Au2InGaTe4 (I222), temperature: 300; derived from AMSET without the carriers' screening of phonons (r2SCAN's bands fitted to HSE06's, with spin-orbit coupling), and from the phonons' Boltzmann equation (r2SCAN+rVV10); figure of merit zT at 600 K and optimal hole doping, with κ_l scaled from its 300 K value: 1.26
CoNi3H6 (R3, No. 146), spin-paired calculation; r2SCAN; ΔH_f: 0.12 eV per atom
vaterite-type YBO3 (C2/c), (31-1) surface; r2SCAN; E_surf: 0.93 J/m2
vanadium dioxyfluoride (C2/m, No. 12); r2SCAN+U; mass per unit volume: 3.11 g/cm3; formation energy with respect to competing phases: 52 meV per atom
AgGaSi2As2P2 (C2); r2SCAN; V/N: 20.8 Å^3/atom
Lu2Sc2Ag3Al (P-4m2, No. 115); PBEsol; mass per unit volume: 8.00 g/cm3; formation energy with respect to competing phases: 30 meV per atom; total density of states (TDOS) at E_F: 0.67 per eV per atom
ordered Sn0.5Ge0.5O (P4mm, No. 99); r2SCAN; V/N: 15.9 Å^3/atom
tribarium diantimonide (Fddd, No. 70); HSE06; ΔH_f: -1.10 eV per atom; vs measured: Ba3Sb2 (phase not stated): formation enthalpy = -733 kJ/mol
Ba4Mn3O10 (Cmce, No. 64), temperature: 300; Boltzmann equation in r2SCAN+U (remark: without scattering by spins); isotropically averaged lattice contribution to the thermal conductivity at 300 K (DFT+U, r2SCAN functional): 3.15 W/mK; minimum over directions of the lattice thermal conductivity κ_l at 300 K from Boltzmann transport using r2SCAN with a Hubbard U correction: 2.36 W/mK; κ_L,max/κ_L,min at 300 K from the r²SCAN+U phonon BTE: 1.75
AlSnGeSb (R3m); r2SCAN+rVV10; ΔH_f: -0.09 eV per atom
(OF2)(CF4) (Cm, No. 8); r2SCAN+rVV10; ΔH_f: -1.28 eV per atom
AgBe3AlO5 (R-3m, No. 166); r2SCAN; K_0: 202 GPa
MgZnSc6Ti8N16 (P222); r2SCAN, from the optical spectrum; intraband plasma energy ħω_p: 4.20 eV
SrTm5MgS8(110) (Immm, No. 71); r2SCAN; E_surf: 0.63 J/m2
ordered Bi2Te1.5S1.5(0001) (R3m, No. 160); r2SCAN+rVV10; E_surf: 0.16 J/m2
Rb2SnTe4 (Pnma, No. 62); a fit to the RPA's screening (on r2SCAN's bands); range-separation parameter of the model dielectric function: 1.08 Å⁻¹
Li2CrF4 (C2/m); r2SCAN+U; V/N: 11.2 Å^3/atom
Mn2TiO6 (P42/mnm), (211) surface; r2SCAN; E_surf: 1.32 J/m2
Hf2B3 (Cmcm), (010) surface; r2SCAN+rVV10; E_surf: 2.51 J/m2
CuAl4 (P4/nmm, No. 129); r2SCAN; mass per unit volume: 3.77 g/cm3; formation energy with respect to competing phases: 39 meV per atom; atomization energy per atom: 3.74 eV per atom; total density of states (TDOS) at E_F: 0.29 per eV per atom
ordered Hf0.875Ti0.125O2 (F-43m, No. 216); PBEsol; static k value: 35.0
Pt2TiO6 (P42/mnm), temperature: 300; Boltzmann equation in r2SCAN+U; average lattice thermal conductivity at 300 K from the Boltzmann transport equation with r2SCAN+U: 29.90 W/mK; minimum over directions of the lattice thermal conductivity κ_l at 300 K from Boltzmann transport using r2SCAN with a Hubbard U correction: 26.68 W/mK; κ_L,max/κ_L,min at 300 K from the r²SCAN+U phonon BTE: 1.36; r2SCAN+U BTE mode-averaged phonon linewidth normalized by frequency at 300 K: 0.78 %; proportion of κ_lat due to intermode phonon tunnelling at 300 K (Boltzmann transport, r²SCAN+U): 1.18 %
Zn2TiGeN4 (I-4, No. 82); TASK; calculated TASK lowest direct band gap minus fundamental band gap: 0.35 eV
HgTaSe2 (P-6m2, No. 187); r2SCAN+rVV10; K_0: 38 GPa